Computed values

formula; system; theory; remark; result
wz-GaN with a cation-site Sc concentration of 8.33%; (0001) growth plane, -3% biaxial strain, one quasi-random Ga44Sc4N48 simulation cell, free of domain walls; PBEsol; not checked against measurements; "piezoelectric modulus e33 0.47 C/m2; piezoelectric modulus e31 -0.68 C/m2; piezoelectric modulus e15 -0.46 C/m2; piezoelectric stress constant e31,f of a clamped thin film -0.82 C/m2"
barium-doped ZrO2 in the polar Pca2_1 phase, Ba on 3.12% of cation sites with compensating V_O on 1.56% of O sites; (111)-oriented film, ε = -3% (biaxial), one Zr31BaO63 special quasirandom structure, monodomain, x1 along the long cell axis, x3 along P referenced to fluorite; LDA; not checked against measurements; "piezoelectric modulus e33 -3.26 C/m2; piezoelectric modulus e31 -0.99 C/m2; piezoelectric modulus e32 -2.45 C/m2; piezoelectric modulus e15 -0.09 C/m2; piezoelectric modulus e24 0.74 C/m2"
polar orthorhombic (Pca21) Hf0.25Zr0.75O2 with Sc on 6.25% of the cation sites and compensating vacancies on 1.56% of the O sites; stress-free, one quasi-random Zr23Hf7Sc2O63 cell, single domain, axis 1 the long one and 3 along the polarization as counted from fluorite; r2SCAN+rVV10; not checked against measurements; "piezoelectric modulus e33 -1.38 C/m2; piezoelectric modulus e31 -1.35 C/m2; piezoelectric modulus e32 -1.63 C/m2; piezoelectric modulus e15 -0.20 C/m2; piezoelectric modulus e24 0.68 C/m2"
wurtzite-structure GaN containing 8.33 at.% lithium and 8.33 at.% phosphorus relative to total cations; σ = 0, monodomain, single SQS configuration, Ga40Li4P4N48; HSE06; "not checked against measurements; functionals disagree widely"; piezoelectric modulus e33 0.31 C/m2